Q: What does r²SCAN give for vacancy-ordered double perovskite potassium hexabromostannate (space group Fm-3m, #225) ((001) biaxial strain, ε∥ = +1.6%, ε⊥ = 0)?
A: The energy difference ΔE with respect to the unstrained lattice is 1.324 meV/atom and the mean in-plane stress σ∥ (positive = tensile) is 0.446 GPa.

Q: What does r²SCAN give for Re6Co2PbO18 (space group R-3m)?
A: The magnetization M is 0.1 Bohr magnetons per atom.

Task: estimate the PET-OMAD-S (machine-learned potential) result for rhombohedral Cd3MgS3Se (space group R3m, #160).
Answer: bulk modulus 57 GPa

In experiments on HfH2 (tetragonal, I4/mmm), the density is 11.4 g/cm³ (298 K).
Q: What does GGA-PBE give for fluorite hafnium dihydride?
A: The density ρ is 11.33 g/cm^3, the mean nearest-neighbor separation is 2.048 Å, the a is 4.730 Å and the mean distance between the hafnium site and the 8 closest atoms is 2.048 Å.

Task: estimate the GGA-PBEsol result for trigonal ScIn3Al2N6 (space group P3m1, #156) (ε = +4.5% along [0001], all other strain components zero).
Answer: energy difference ΔE with respect to the unstrained lattice 21.86 meV/atom and uniaxial stress (+ tensile, − compressive) 11.49 GPa

Task: estimate the r2SCAN0 result for RuAl2 (space group Fddd) (+2% uniaxial strain along [100]).
Answer: computed direct gap Eg,dir 2.508 eV

Q: What does DFT-LDA give for rhombohedral Ru3WO8 (space group R-3, #148) (+2.4% biaxial strain parallel to (0001))?
A: The mean density of states in a window of roughly ±0.4 eV centred on EF is 0.661 states/eV per atom.

Task: estimate the GGA-PBE result for Pb4CdSnTe6 (space group P-3m1).
Answer: minimum optical phonon frequency ω_min at the Γ point (imaginary modes negative) 22.69 cm^-1

Task: estimate the GW (G0W0@PBEsol) result for trigonal ordered In0.25Al0.75N (space group P3m1, #156).
Answer: computed bandgap 2.4 eV

Q: What does GGA-PBEsol give for hexagonal Mn2IrCoGe2 (space group P-6m2, #187) (-1% biaxial strain parallel to (0001))?
A: The magnetization M is 1.0 Bohr magnetons per atom.

Q: What does GGA-PBEsol give for orthorhombic ThGa (space group Pnma, #62) (ε_[001] = -0.75%, uniaxial)?
A: The mean density of states in a window of roughly ±0.4 eV centred on EF is 0.883 states/eV per atom, the energy difference ΔE with respect to the unstrained lattice is 0.532 meV/atom and the uniaxial stress (+ tensile, − compressive) is -0.930 GPa.

Task: estimate the PBE+D3(BJ) result for hexagonal SbNbSe2Te2 (space group P-6m2, #187).
Answer: mean density of states in a window of roughly ±0.2 eV centred on EF 0.683 states/eV per atom